r2SCAN+SOC predicts that a neutral vacant vanadium site (site 3 of 3) in rhombohedral Ga2V5C3 in No. 166 (40-atom supercell) has an electronic DOS in a window of about ±0.4 eV centered on the Fermi energy of 0.466 states/eV per atom.
MS1 gives the (100) surface of Sc2MoSi2 in P4/mbm (10.0 Å film) a work function Φ of 3.63 eV.
HSE06 gives the (100) surface of Eu2CN2Cl2 in C2/m (4.7 Å film) a valence band maximum below the vacuum level of 4.00 eV.
rev-vdW-DF2 gives a sheet of VTe2 in R3m (2 layers) a calculated bandgap energy of 0.00 eV.